Calculated properties

[HSE06 hybrid DFT] an O vacancy near the interface of Al2O3 on In0.5Ga0.5As(110), 4.2 Å into the amorphous Al2O3 from interface 2, the lower (110) face of In0.5Ga0.5As against Al2O3, at a site bonded to 3 Al (remark: one site in one model; one charge is only metastable; includes a wider rearrangement of the stack; a lower structure may be missing; this method missed its lab check): transition level above valence band of In0.5Ga0.5As (+2/+1) = 0.88 eV, transition level below conduction band of In0.5Ga0.5As (+2/+1) = -0.36 eV, transition level above valence band of amorphous Al2O3 (+2/+1) = 4.38 eV, transition level below conduction band of amorphous Al2O3 (+2/+1) = 1.06 eV, transition level above valence band of In0.5Ga0.5As (+2/0) = 0.65 eV, transition level below conduction band of In0.5Ga0.5As (+2/0) = -0.13 eV